First-principles data

r2SCAN + spin-orbit coupling run on NbVB₄ (Immm, orthorhombic) finished: Nb orbital moment for magnetization along [−0.79 1 0] = -0.002 μB, V orbital moment for magnetization along [−0.79 1 0] = -0.008 μB, Nb orbital moment for magnetization along [1 0.26 0] = -0.001 μB, V orbital moment for magnetization along [1 0.26 0] = -0.004 μB
r2SCAN + spin-orbit coupling run on Fr₂MnBr₅ (I4mm, tetragonal) finished: orbital moment per Mn atom (M ∥ a) = 0.031 μB
r2SCAN + spin-orbit coupling run on CaLaFeO₄ (I4mm, tetragonal) finished: orbital moment per Fe atom (M ∥ c) = 0.016 μB, m_orb(Fe) for M ∥ [110] = 0.016 μB
r2SCAN + spin-orbit coupling run on MnPt₆Zn (P4/mmm, tetragonal) finished: orbital moment per Mn atom (M ∥ c) = 0.024 μB, orbital moment per Mn atom (M ∥ a) = 0.030 μB
r2SCAN + spin-orbit coupling run on TiMnCu₄Al₂ (P4/mmm, tetragonal) finished: orbital moment per Mn atom (M ∥ c) = 0.008 μB, orbital moment per Mn atom (M ∥ a) = 0.006 μB
r2SCAN + spin-orbit coupling run on V₅MoFe₄ (P4/mmm, tetragonal) finished: orbital moment per Mo atom (M ∥ c) = 0.000 μB, orbital moment per Mo atom (M ∥ a) = -0.002 μB
r2SCAN + spin-orbit coupling run on CrHfN (P4/nmm, tetragonal) finished: orbital moment per Cr atom (M ∥ c) = -0.019 μB, orbital moment per Cr atom (M ∥ a) = -0.008 μB, orbital moment per Hf atom (M ∥ a) = -0.014 μB
r2SCAN + spin-orbit coupling run on Li₂TiVO₄ (P2/m, monoclinic) finished: m_orb(V) for M ∥ [4 0 3̄] = -0.025 μB, V orbital moment for magnetization along [0.88 0 1] = -0.023 μB
r2SCAN + spin-orbit coupling run on Rb₃MnH₈ (P6₃mc, hexagonal) finished: orbital moment per Mn atom (M ∥ c) = 0.001 μB, orbital moment per Mn atom (M ∥ a) = 0.003 μB
r2SCAN + spin-orbit coupling run on Fe(SeO4)F (C2/c) finished: orbital magnetic moment of iron with spins along the b axis = 0.014 μB, m_orb(Fe) for M ∥ [302] = 0.013 μB
r2SCAN + spin-orbit coupling run on V₁₂CrGe₃ (Pmmm, orthorhombic) finished: orbital moment per Cr atom (M ∥ c) = -0.012 μB
r2SCAN + spin-orbit coupling run on MnCo₄Ge₆ (I4̄2m, tetragonal) finished: orbital moment per Mn atom (M ∥ c) = 0.010 μB, orbital moment per Mn atom (M ∥ a) = 0.010 μB
r2SCAN + spin-orbit coupling run on Heusler Ru₂MnSi finished: m_orb(Ru) for M ∥ [1 1 1̄] = -0.019 μB, m_orb(Mn) for M ∥ [1 1 1̄] = 0.032 μB
r2SCAN + spin-orbit coupling run on Zr5Mn (P4/mmm) finished: orbital moment per Mn atom (M ∥ c) = -0.015 μB, orbital moment per Mn atom (M ∥ a) = -0.003 μB
r2SCAN + spin-orbit coupling run on Mn₃Co₄Ge (I4/mmm, tetragonal) finished: orbital moment per Co atom (M ∥ c) = 0.024 μB, orbital moment per Co atom (M ∥ a) = 0.023 μB
r2SCAN + spin-orbit coupling run on ScCr₂Pd₉ (P4/mmm, tetragonal) finished: orbital moment per Cr atom (M ∥ c) = 0.013 μB, orbital moment per Cr atom (M ∥ a) = 0.011 μB
r2SCAN + spin-orbit coupling run on V6CoGe (Pm-3) finished: orbital magnetic moment of vanadium with spins along the b axis = -0.005 μB, orbital magnetic moment of cobalt with spins along the b axis = 0.041 μB
r2SCAN + spin-orbit coupling run on Fe₂Ni₉Ag (P4/mmm, tetragonal) finished: orbital moment per Fe atom (M ∥ c) = 0.053 μB, orbital moment per Fe atom (M ∥ a) = 0.051 μB
r2SCAN + spin-orbit coupling run on K₂RuBr₄Cl₂ (C2/m, monoclinic) finished: Ru orbital moment for magnetization along [−0.17 0 1] = 0.160 μB, Cl orbital moment for magnetization along [−0.17 0 1] = 0.007 μB, orbital magnetic moment of ruthenium with spins along the b axis = 0.153 μB, orbital magnetic moment of chlorine with spins along the b axis = 0.007 μB
r2SCAN + spin-orbit coupling run on Ti2FeAs (P21/m) finished: m_orb(Fe) for M ∥ [2 0 3̄] = 0.047 μB, orbital magnetic moment of iron with spins along the b axis = 0.040 μB
r2SCAN + spin-orbit coupling run on RbMnAsCl₆ (P312, trigonal) finished: Mn orbital moment for magnetization along [−0.03 0 1] = 0.005 μB, Mn orbital moment for magnetization along [1 0 0.02] = 0.005 μB
r2SCAN + spin-orbit coupling run on LaCrAl5 (P4/mmm) finished: orbital moment per Cr atom (M ∥ c) = -0.012 μB, orbital moment per Cr atom (M ∥ a) = -0.006 μB
r2SCAN + spin-orbit coupling run on Ti₆Co₂Ni (Fmmm, orthorhombic) finished: orbital moment per Ni atom (M ∥ a) = 0.024 μB
r2SCAN + spin-orbit coupling run on CaFeSn₃ (I4mm, tetragonal) finished: orbital moment per Fe atom (M ∥ c) = 0.078 μB, orbital moment per Fe atom (M ∥ a) = 0.083 μB